Calculations on TaW2Mo in Imm2 with r2SCAN yield a spectral width of the hyperbolic regime of 0.00 eV and an average interband ε₂ between 800 and 2500 nm of 35.

With r2SCAN, we obtain for monoclinic Hf$_{3}$Pt$_{4}$Zn$_{2}$ in No. 12 a spectral width of the hyperbolic regime of 0.00 eV and an average interband ε₂ between 800 and 2500 nm of 39.

With r2SCAN, we obtain for hexagonal Sr$_{6}$RhGa$_{2}$ in No. 189 a spectral width of the hyperbolic regime of 0.00 eV and an average interband ε₂ between 800 and 2500 nm of 30.

With r2SCAN, we obtain for Y3Mg3NiPt2 in P-62m a spectral width of the hyperbolic regime of 0.00 eV and an average interband ε₂ between 800 and 2500 nm of 40.